Simulation summary

We ran ωB97X-D3(BJ) on gaseous GaF3(thf)⁻ (doublet, in loosely held pieces, anion of: trifluoro(tetrahydrofuran)gallium) and found that its Hirshfeld charge on the Ga atom is 0.27 e, its least positive Hirshfeld charge on one F atom is -0.39 e, its most positive Hirshfeld charge on one F atom is -0.37 e, its Hirshfeld spin population on the Ga atom is 0.79 and its Hirshfeld spin population on each F atom is 0.07.

We ran HSE06 on r2SCAN geometries on a Ga atom (bonded to 5 O; 3.45 Å from the defect) at an O vacancy holding one H (charge -1; as H on metal; the missing O was bonded to 1 In, 2 Ga and 1 Zn; nearest metals Zn at 1.8 Å, Ga at 2.2 Å, Ga at 2.4 Å, In at 2.5 Å and Ga at 2.9 Å) in non-crystalline InGaZnO4 (remark: such values missed their lab check; a learned potential made the glass; it may ionize in a larger cell; metals trap two of the electrons, and in HSE06 such forms are almost never as stable as charge +1; includes a lasting rearrangement of the glass) and found that its quadrupole coupling C_Q of ⁷¹Ga is -21.5 MHz.

We ran rev-vdW-DF2 on atomic nitrogen adsorbed as a layer on Mo(111) (simulation cell of 1.2 nm² in the surface plane) (remark: the surface itself rearranges; at best metastable in rev-vdW-DF2) and found that its work function (18.3 per nm²) is 6.50 eV and its mean Bader charge per adsorbate (18.3 per nm²) is -1.14 e.

We ran ωB97M-V//ωB97X-D3(BJ) on the gas-phase dissociation GeCl3(NEtMe)⁺ → GeCl2(NEtMe)⁺ + Cl (remark: not checked against measurements; the ion is at best metastable) and found that its dissociation energy at 0 K is 2.74 eV.

When gaseous Ru(CO)3(OH2) (name: aquatricarbonylruthenium) is calculated with ωB97M-V without VV10//ωB97X-D3(BJ), the dipole moment is 5.64 D.

When Si3H8* → SiH3SiH2SiH2* + H* on Si-terminated CoSi2(111) with 16.1 Si/nm² preadsorbed (simulation cell of 1.12 nm² in the surface plane) is calculated with rev-vdW-DF2 (remark: this method missed its lab check on clean surfaces' barriers; the clean surface's value is doubtful), the energy of the transition state less that on the clean surface, both relative to the gas is 0.28 eV.

When O2* → 2 O* on EtCp-precovered Ru(0001) (1.9 EtCp/nm²) (simulation cell of 1.59 nm² in the surface plane) is calculated with harmonic transition-state theory on rev-vdW-DF2 (remark: this method missed its lab check on clean surfaces' barriers; any barrier to entering the layer is left out; no saddle, as the path falls straight to the products), the log10 of the reaction probability per collision from the gas (300 °C, if the layer doesn't block it) is 0.0.

When As_C–B_C in diamond (carbon) (charge 0, atom: B with 3 C at 1.55 Å and 1 As at 1.78 Å, part of the defect) is calculated with r2SCAN ΔSCF (remark: such values missed their lab check, which had only other elements), the core-level B 1s binding-energy shift (relative to B on C's site at charge -1) is 1.06 eV, the initial-state part of the B 1s shift (relative to B on C's site at charge -1) is 1.22 eV and the final-state (screening) part of the B 1s shift (relative to B on C's site at charge -1) is -0.16 eV.

We ran ωB97X-D3(BJ) on the product complex of the gas-phase ligand exchange NbF5 + Al(N(CH3)2)3 → Nb(N(CH3)2)F4 + Al(N(CH3)2)2F (singlet) and found that its Nb-F distance (bond that the reaction breaks) is 4.19 Å, its Nb-F Mayer bond order (bond that the reaction breaks) is 0.00, its Al-N distance (bond that the reaction breaks) is 1.93 Å, its Al-N Mayer bond order (bond that the reaction breaks) is 0.61, its Nb-N distance (bond that the reaction forms) is 2.20 Å and its Nb-N Mayer bond order (bond that the reaction forms) is 0.60.

When the Ru/o-Hf0.5Zr0.5O2/Ru stack in short circuit ((111)-oriented Pca2_1 film, (0001)-oriented metal) (6-cation-layer ordered-alloy film, hcp Ru coherently strained to it, single domain, abrupt interfaces, cubic fluorite as the polarization reference, 1/2 N added at the top contact per cation of the outermost layer, polarized downward) is calculated with LDA on r2SCAN+rVV10 geometries (remark: the same calculation in HSE06 missed its lab check), the electron barrier (interface that the polarization points away from) is 1.77 eV, the electron barrier (interface that the polarization points toward) is 1.69 eV, the hole barrier (interface that the polarization points away from) is 2.19 eV and the hole barrier (interface that the polarization points toward) is 2.27 eV.

We ran harmonic transition-state theory on rev-vdW-DF2 on Al(CH2CHCH2)(CH3)(ads) → Al(CH3)(ads) + CH2CHCH2(ads) on mixed-terminated (Al/Ni) NiAl(110) (remark: this method missed its lab check on barriers; no saddle was found on the path) and found that its log10 of the forward rate constant in s⁻¹ (200 °C) is 10.5, its log10 of the forward rate constant in s⁻¹ (300 °C) is 10.9, its log10 of the forward rate constant in s⁻¹ (400 °C) is 11.2 and its log10 of the backward rate constant in s⁻¹ (300 °C, per site at unit coverages) is 10.9.

We ran LDA on ZrO2:Y (Pca2₁, 6.25% cation-site substitution, 1.56% of O sites vacant for charge balance) (coherently strained (111) film, +2% biaxial, disorder represented by one Zr30Y2O63 quasirandom cell, single ferroelectric domain, 1-axis long, 3-axis parallel to the fluorite-referenced polarization) (remark: not checked against measurements) and found that its piezoelectric constant e33 is -1.34 C/m², its piezoelectric constant e31 is -1.16 C/m², its piezoelectric constant e32 is -1.66 C/m², its piezoelectric constant e15 is -0.15 C/m² and its piezoelectric constant e24 is 0.86 C/m².

When the gas-phase reaction Ru(acac)2(CO)2 + NH3 → Ru(NH2)(acac)(CO)2 + Hacac (acac: acetylacetonato) is calculated with PBE0-D3(BJ), the magnitude of the transition state's imaginary frequency is 299 cm-1, the N-H distance in the transition state (breaking bond) is 1.651 Å, the Ru-O distance in the transition state (breaking bond) is 2.228 Å, the O-H distance in the transition state (forming bond) is 1.051 Å and the Ru-N distance in the transition state (forming bond) is 2.032 Å.

When the aqueous oxidation of the Si-Sn bond of SiF3-SnH3 (a cluster model of SiGeSn) by H2O2 (3 further explicit waters, etchant at 1 mol/L, multistep oxidation) is calculated with r2SCAN-D4/SMD//B3LYP-D4 (remark: this method missed its lab check), the Gibbs energy of the reactant complex relative to the separated reactants (25 °C) is 24.1 kJ/mol, the Gibbs energy of the first transition state relative to the separated reactants (Si-O forms and H transfer, 25 °C) is 23.0 kJ/mol, the Gibbs energy of the intermediate relative to the separated reactants (adduct, 25 °C) is 11.7 kJ/mol, the Gibbs energy of the second transition state relative to the separated reactants (Sn-O forms, Si-Sn breaks, O-O breaks and H transfer, 25 °C) is 57.3 kJ/mol and the Gibbs energy of the product complex relative to the separated reactants (25 °C) is -464.0 kJ/mol.

We ran PBE0-D3(BJ)/SMD//B3LYP-D4 on Si–O bond rupture on acid hydrolysis of Si(CH3)3-OSi(CH3)3 with H3O⁺ in aqueous medium (3 additional explicit water molecules, 1 M etchant, direct pathway without adduct formation) (remark: this method missed its lab check; the change with temperature is unreliable; a structure keeps a stray imaginary mode; probably too high, as the hydronium must stay beside the bond) and found that its log10 of the Eyring rate per bond in s⁻¹ (80 °C, 1 mol/L of etchant) is -2.0 and its log10 of the Eyring rate per bond in s⁻¹ (160 °C, 1 mol/L of etchant) is -0.7.

When the gas-phase reaction e + IrClBr → IrBr + Cl⁺ + 2e is calculated with PBE0-D3(BJ)//ωB97X-D3(BJ) (remark: not checked against measurements), the thermochemical threshold energy at 0 K is 16.96 eV.

When aqueous [MoO2(OH)2(H2O)] (distorted trigonal bipyramidal, singlet) is calculated with ωB97M-V/SMD//B3LYP-D4 with no outer waters, the HOMO energy is -11.196 eV, the LUMO energy (may be a diffuse state) is 0.038 eV, the continuum solvation energy is -120.3 kJ/mol and the dipole moment is 10.47 D.

We ran PBE0-D3(BJ) on the gas-phase reaction SiMe3(NMe2) + HF → SiMe3F + HNMe2 (remark: not checked against measurements) and found that its reaction enthalpy at 298 K is -90.4 kJ/mol and its reaction entropy at 298 K and 1 bar is 19 J/(mol K).

When B_C–C_i in 4H-carborundum (4H polytype, charge -1, Cs symmetry, atom: the defect's B, with 1 C and 2 Si as neighbours) is calculated with r2SCAN, the single-atom (Einstein) wavenumber (stiffest axis, with all other atoms held) is 1079 cm-1, the single-atom (Einstein) wavenumber (middle axis, with all other atoms held) is 829 cm-1 and the single-atom (Einstein) wavenumber (softest axis, with all other atoms held) is 437 cm-1.

When polar orthorhombic (Pca21) HfO2 with Gd on 3.12% of the cation sites and Ta on 3.12% of the cation sites (zero external stress, one Hf30GdTaO64 SQS supercell, one domain, index 1 for the long axis and 3 for the polar axis, pointing along P relative to fluorite) is calculated with LDA (remark: not checked against measurements), the elastic constant C11 is 422 GPa, the elastic constant C22 is 414 GPa, the elastic constant C33 is 394 GPa, the elastic constant C23 is 140 GPa, the elastic constant C13 is 133 GPa and the elastic constant C12 is 171 GPa.

When hexagonal Ba2NiSi3 (No. 189) (r2SCAN-relaxed structure) is calculated with r2SCAN + Boltzmann transport with a constant mean free path (remark: not checked against measurements), the transverse orbital magnetoresistance Δρ/ρ (averaged over three axes, with field times mean free path at 100 T nm) is 2.6 %, the transverse orbital magnetoresistance Δρ/ρ (averaged over three axes, with field times mean free path at 1000 T nm) is 99 %, the longitudinal orbital magnetoresistance Δρ/ρ (averaged over three axes, with field times mean free path at 100 T nm) is 1.1 % and the longitudinal orbital magnetoresistance Δρ/ρ (averaged over three axes, with field times mean free path at 1000 T nm) is 29 %.

When the conversion of cyclo[CH(SiI3)CHCHCHCH](ads) to Cp(ads) and SiI3(ads) on TiSi(210) terminated by silicon (cell setting b < c < a) is calculated with harmonic transition-state theory on rev-vdW-DF2 (remark: this method missed its lab check on barriers; an adsorbate has partly split; close to its periodic image, so may depend on the cell's size; a lower minimum than the products' lies just after the saddle), the log10 of the backward rate constant in s⁻¹ (300 °C, per site at unit coverages) is -3.4.

When a Ga atom (with a share of the trapped electrons; neighbours O at 1.86, 1.89 and 1.91 Å; nearest metal Ga at 2.50 Å; 1.34 Å from the defect) at an O vacancy (charge 0; the missing O was bonded to 2 Ga and 1 Zn; nearest metals Ga at 1.3 Å, Ga at 1.7 Å, Zn at 2.3 Å, Ga at 3.1 Å and Zn at 3.1 Å) in amorphous indium gallium zinc oxide with an atomic ratio of In:Ga:Zn = 1:3:6 is calculated with r2SCAN ΔSCF (remark: not checked against measurements; a learned potential made the glass), the core-level Ga 2p binding-energy shift (relative to its element's mean in the defect-free film) is -0.33 eV.

When a free-standing (110) film of 4 cation layers cut from tetragonal (P42/nmc) HfO2 (indexed on a 3.6 × 3.6 × 5.2 Å cell, bare, held to its symmetry) is calculated with r2SCAN+rVV10 (remark: not checked against measurements; keeps its phase only while its symmetry is held; the k-mesh can miss a band edge), the electron affinity (from the bulk band edge, mean of both faces) is 3.18 eV.

When a C atom (in C10H14IrO4; bonded to H and 2 C; one of 2 alike) of the adsorbed product of the step N-H* + Ir(acac)3 → N-Ir(acac)2* + Hacac on β-Si3N4(0001) with 6.0 NH2 and 6.0 NH per nm² (coverage 0.67 per nm²) is calculated with HSE06 ΔSCF on r2SCAN+rVV10 geometries (remark: its lab check passed, but had no case like this; the product may have lower forms; less sure, as electrons probably drifted into a level that the hole pulls down), the core-level C 1s binding energy (from the vacuum level of the adsorbate-free surface, calibrated to one measured line) is 288.61 eV.

We ran rev-vdW-DF2 on the band of the antisymmetric C-H stretch of CH2 bonded to two C (mixed with the antisymmetric C-H stretch of CH2 bonded to C and Si; one mode per cell) at the reacting site after the step O-H* + Si(nPr)(OMe)3 → O-Si(nPr)(OMe)2* + MeOH on a-SiO2 surface at a coverage of 4.1 OH/nm² (lateral cell size 1.5 nm²) (remark: such values missed their lab check in r2SCAN+rVV10; one small patch, and a learned potential made the glass; the product may have lower forms) and found that its harmonic wavenumber is 2969 cm-1.

When the gas-phase reaction Sn(OiPr)4 + H2S → Sn(OiPr)3(SH) + iPrOH is calculated with transition-state theory on r2SCAN-D4//PBE0-D3(BJ) (remark: not checked against measurements; the barrier from the reactants' complex may be much higher), the log10 of the rate per molecule in s⁻¹ under 100 Pa of the co-reactant (200 °C) is 4.0, the log10 of the rate per molecule in s⁻¹ under 100 Pa of the co-reactant (300 °C) is 3.8 and the log10 of the rate per molecule in s⁻¹ under 100 Pa of the co-reactant (400 °C) is 3.7.

When the reaction HfCl4 → HfCl3* + Cl* on bare (110) face of tungsten (surface cell area 1.13 nm², p = 10 Pa) is calculated with transition-state theory on r2SCAN+rVV10 (remark: this method missed its lab check on sticking probabilities), the Arrhenius activation energy of the reaction from the adsorbed state (250 °C) is 0.07 eV, the log10 of the prefactor of the reaction from the adsorbed state in s⁻¹ (250 °C) is 12.2, the log10 of the rate constant of the reaction from the adsorbed state in s⁻¹ (250 °C) is 11.5 and the log10 of the forward rate per site in s⁻¹, ignoring the reverse reaction (250 °C) is 4.1.

When aqueous [In(C2H3O3)(H2O)4]²⁺ (octahedral, singlet, ligand bound by 1 alcohol OH and 1 carboxyl O, protonated at coordinated alcohol O; ligand, in any protonation state: glycolate) is calculated with B3LYP-D4/C-PCM with no outer waters, the bond length from In to the ligand's carboxyl O is 2.117 Å, the bond length from In to the ligand's alcohol OH is 2.234 Å, the shortest bond length from In to water is 2.191 Å and the longest bond length from In to water is 2.215 Å.

We ran LAK on r2SCAN geometries on a Zn atom (neighbours O at 1.97, 1.98 and 2.00 Å; H at 1.66 Å; nearest metal Zn at 2.99 Å; 1.66 Å from the defect) at interstitial H (charge -1; as H on metal; nearest metals Zn at 1.7 Å, Zn at 1.7 Å, Ga at 2.8 Å, Zn at 3.0 Å and In at 3.1 Å) in amorphous indium gallium zinc oxide with an atomic ratio of In:Ga:Zn = 5:1:6 (remark: such values missed their lab check; a learned potential made the glass; usually not the lowest form at this charge) and found that its quadrupole coupling C_Q of ⁶⁷Zn is 19.0 MHz and its field-gradient asymmetry η is 0.61.

We ran rev-vdW-DF2 on a 3-monolayer-thick WSe2 film stacked as AbA BaB AbA (stacking sequence read from the bottom up, capital letters denote anions) (remark: not checked against measurements) and found that its lattice constant (fixed at the lone layer's) is 3.299 Å, its interlayer binding energy (per interface) is 23.03 meV/Å², its electrostatic potential step (vacuum above minus below) is 0.0 mV and its out-of-plane 2D polarization (positive upward) is 0.000 pC/m.

When a surface Cl atom (bonded to In of the adsorbate; 2.9 Å above the adsorbate-free surface's top heavy atom) beside reacted InMe3 (split into C2H6ClIn (with Cl from the slab, with no bond to the surface) and CH3 (on Si)) on Si(111), with one Cl on each top Si atom (coverage 0.87 per nm²) is calculated with r2SCAN ΔSCF on r2SCAN+rVV10 geometries (remark: its lab check passed, but had no case like this; other products may be lower), the core-level Cl 2p3/2 binding energy (from the vacuum level of the adsorbate-free surface, calibrated to one measured line) is 203.08 eV.